DFT results

The (20$\bar{2}$1) surface plane of Ti$_{2}$ZrN in P6$_{3}$/mmc was studied in DFT-r2SCAN, where its γ$_{surf}$ equals 1.97 J/m².

Within DFT-r2SCAN, the (100) surface plane of SnCo$_{4}$Mn$_{3}$ in I4/mmm is found to have a γ$_{surf}$ of 1.97 J/m².

Within r²SCAN+U, the (100) surface plane of spinel Co$_{2}$ZnO$_{4}$ (spin polarization neglected) (remark: may be polar) is found to have a γ$_{surf}$ of 2.37 J/m².

Within DFT-r2SCAN, the (001) surface plane of SnCaCl$_{4}$ in C2/m is found to have a γ$_{surf}$ of 0.08 J/m².

Within DFT-r2SCAN, the (100) surface plane of AlIn$_{2}$Sb$_{3}$ in I$\bar{4}$m2 is found to have a γ$_{surf}$ of 0.50 J/m².

Within DFT-r2SCAN, the (001) surface of Pd8In2Te in P4/mmm is found to have a γ$_{surf}$ of 0.99 J/m².

The (10$\bar{1}$) surface plane of Al$_{2}$SrO$_{4}$ in P2$_{1}$/c was studied in DFT-r2SCAN (remark: perhaps lowered by a distortion), where its γ$_{surf}$ equals 1.45 J/m².

Within DFT-r2SCAN, the (101) surface plane of tetragonal MoSrO$_{4}$ is found to have a γ$_{surf}$ of 0.65 J/m².

The (011) surface of PbSn3O8 in Immm was studied in DFT-r2SCAN, where its γ$_{surf}$ equals 1.29 J/m².

The (114) surface plane of Pt$_{4}$Sr$_{2}$As$_{3}$ in I$\bar{4}$m2 was studied in DFT-r2SCAN, where its γ$_{surf}$ equals 0.74 J/m².

The (010) surface plane of SrSCl in Immm was studied in r²SCAN+U, where its γ$_{surf}$ equals 0.20 J/m².

Within r²SCAN+rVV10, the (211) surface of In2SbP in I-42d is found to have a γ$_{surf}$ of 0.74 J/m².

The (101) surface plane of MoNb$_{2}$Ti$_{3}$ in P2$_{1}$/m was studied in DFT-r2SCAN, where its γ$_{surf}$ equals 2.16 J/m².

Within DFT-r2SCAN, the (015) surface plane of Cu$_{4}$Pr$_{3}$Si$_{4}$ in Immm is found to have a γ$_{surf}$ of 1.39 J/m².

Within DFT-r2SCAN, the (332) surface of tetragonal Mn2B in I4/mcm is found to have a γ$_{surf}$ of 2.61 J/m².

The (01$\bar{1}$2) surface plane of hexagonal La$_{2}$O$_{3}$ was studied in r²SCAN+rVV10, where its γ$_{surf}$ equals 1.08 J/m².

The (001) surface plane of HgCu$_{2}$GeTeS$_{3}$ in Cm was studied in DFT-r2SCAN (remark: may be polar), where its γ$_{surf}$ equals 0.64 J/m².

The (10$\bar{1}$1) surface plane of Sn$_{2}$Pd$_{2}$NbSc in R3m was studied in DFT-r2SCAN (remark: may be polar), where its γ$_{surf}$ equals 1.65 J/m².

The (100) surface plane of CdGeN$_{2}$ in Pna2$_{1}$ was studied in r²SCAN+rVV10, where its γ$_{surf}$ equals 1.70 J/m².

The (110) surface plane of HgCuAgSiTe$_{4}$ in I$\bar{4}$ was studied in DFT-r2SCAN, where its γ$_{surf}$ equals 0.35 J/m².

The (211) surface of Nb5Si3 in I4/mcm was studied in DFT-r2SCAN, where its γ$_{surf}$ equals 2.63 J/m².

The (10-12) surface of Ta2GeC in P63/mmc was studied in DFT-r2SCAN, where its γ$_{surf}$ equals 2.28 J/m².

The (101) surface plane of AlMg$_{2}$AgTe$_{4}$ in I$\bar{4}$2m was studied in DFT-r2SCAN, where its γ$_{surf}$ equals 0.40 J/m².

Within DFT-r2SCAN, the (101) surface of MgHgCd2S4 in I-42m is found to have a γ$_{surf}$ of 0.60 J/m².